Calculations on orthorhombic Cs₂MnTe₂ (cesium manganese telluride) (space group Ibam, No. 72) with r²SCAN+rVV10 yield a cesium 5p occupation number per atom of 6.0, an occupied Cs 5p band center relative to the valence band maximum of -8.58 eV, a manganese 3d occupation number per atom of 5.4, an occupied Mn 3d band center relative to the valence band maximum of -2.58 eV, a tellurium 5s occupation number per atom of 1.8 and an occupied Te 5s band center relative to the valence band maximum of -9.98 eV.
With r²SCAN, we obtain for cubic Lu₂CrH₆ (lutetium chromium hydride) (space group Fm3̄m, No. 225) an average Bader volume of Lu of 13.5 Å3, an average Bader volume of Cr of 11.2 Å3 and an average Bader volume of H of 6.7 Å3.
Calculations on triclinic C₈H₁₄CdO₁₂ (space group P1̄, No. 2) with r²SCAN+rVV10 yield an E_hull of 124 meV per atom, a cohesion energy of 4.57 eV per atom and a ρ of 2.17 g/cm3.
Calculations on ZrNi2B2 (space group Cmc21) with r²SCAN yield an absorptive part of the interband relative permittivity at 0.5 eV of 79, an absorptive part of the interband relative permittivity at 0.75 eV of 44, an absorptive part of the interband relative permittivity at 1 eV of 33, an absorptive part of the interband relative permittivity at 1.25 eV of 30, an absorptive part of the interband relative permittivity at 1.5 eV of 26 and an absorptive part of the interband relative permittivity at 2 eV of 22.
Calculations on monoclinic MnO₄PRb (space group P2₁, No. 4) with r²SCAN+U shifted to the HSE06 gap yield a long-wavelength index of refraction of 1.59, an ε∞ of 2.53, an index of refraction at 589 nm of 1.61, a long-wavelength Δn of 0.009, a double refraction for 589 nm light of 0.010 and an Abbe no. of 62.
Calculations on 1T-HfTe₂ (space group P3̄m1, No. 164) with r²SCAN+rVV10 yield a B0 of 28 GPa.
With r²SCAN, we obtain for tetragonal intermetallic Pd₄Cu₃Zn (space group I4/mmm, No. 139) a calculated bandgap of 0.0 eV.
With HSE06, we obtain for orthorhombic K₃AuGe₄ (potassium gold germanide) (space group Pmmn, No. 59) a calculated bandgap of 1.2 eV.
With r²SCAN, we obtain for cubic Cs₃TbF₆ (cesium terbium fluoride) (space group Fm3̄m, No. 225) an electric field gradient Vzz at Tb of 0.00 ×10²¹ V/m², an electric field gradient Vzz at F of -1.05 ×10²¹ V/m² and a ηQ(F) of 0.00.
Calculations on monoclinic SnP₇ (tin phosphide) (space group P2₁/c, No. 14) with r²SCAN+SOC yield a r2SCAN band gap with spin-orbit coupling of 0.71 eV.
Calculations on tetragonal intermetallic VMn₂Al₃ (space group P4mm, No. 99) with r²SCAN (remark: metallic, and in good metals electrons carry most of the heat) yield a ratio of bulk modulus to shear modulus of 1.37, a longitudinal sound velocity vL of 6.33 km/s, a sound velocity vT (shear mode) of 3.85 km/s, a mean sound velocity vm of 4.26 km/s, a characteristic Debye temperature Θ of 524 K and a minimal lattice thermal conductivity (k_min) of 1.3 W m-1 K-1.
Calculations on tetragonal FePt₅P (iron platinum phosphide) (space group P4/mmm, No. 123) with r²SCAN yield a partial DOS of Fe 3d states at EF per eV and Fe atom of 0.78, a partial DOS of Pt 5d states at EF per eV and Pt atom of 0.16 and a partial DOS of P 3p states at EF per eV and P atom of 0.086.
Calculations on rhombohedral O₈RuS₂Tl (space group R3̄, No. 148) with r²SCAN yield a mean atomic spin moment of ruthenium including its induced spin density of 1 μB.
Calculations on monoclinic O₄ScY (space group Cm, No. 8) with r²SCAN shifted to the HSE06 gap yield a direct optical absorption onset E_onset at 1 μm⁻¹ of 5.66 eV, a calculated absorption edge offset above Eg of 0.21 eV, a direct optical absorption onset E_onset at 10 μm⁻¹ of 6.10 eV, a direct optical absorption coefficient α at λ = 589 nm of 0.00 per μm and an ideal solar conversion efficiency of a 0.5 micron thick PV cell without phonon-assisted absorption of 0.0 %.
With r²SCAN, we obtain for Ti2FeRh (space group Fm-3m) an average net Bader charge per Ti atom of 1.37 e, an average net Bader charge per Fe atom of -0.85 e and an average net Bader charge per Rh atom of -1.88 e.
Calculations on C6H12ClNO2 (space group P21) with r²SCAN yield a band gap Eg neglecting spin-orbit coupling (r2SCAN) of 5.48 eV.